Computed values

r2SCAN meta-GGA predicts that La3InGe2 (space group Immm) has a reflectance at 450 nm of 53 %, a reflectance at 550 nm of 49 %, a reflectance at 633 nm of 48 % and a reflectance at 650 nm of 49 %.